Crystal  Case  Method  Remark  Harmonic Gibbs free energy of adsorption at 10 Pa and 200 °C [eV]  Harmonic Gibbs free energy of adsorption at 10 Pa and 300 °C [eV]  Harmonic Gibbs free energy of adsorption at 10 Pa and 400 °C [eV]
EtCpH adsorbed on Al/Ni-terminated NiAl(110)  EtCpH: 1-ethylcyclopentadiene  r2SCAN+rVV10//rev-vdW-DF2  the same calculation in rev-vdW-DF2 missed its lab check on binding energies  0.43  0.70  0.97